BaCd2Sb2 (space group P-3m1, No. 164) by MS2 (remark: doubtful: so small a gap may close between the k-points) -> calculated energy band gap 0.05 eV
La4O4SeS (space group C2/m) by PBE (remark: doubtful) -> electron effective mass 0.96 m_0
CdZnS2 (space group P-4m2, No. 115) by r2SCAN -> ΔE_f -0.87 eV per atom
ZrTaC2 (space group P4/mmm, No. 123) by PBEsol -> ρ_ab (phonon-limited, 300 K) 18.07 μΩ-cm, phonon resistivity ρ_ph parallel to c at T = 300 K 14.27 μΩ-cm, λ_e-ph 0.577, mean free path l_e of conduction electrons at 300 K 6.428 nm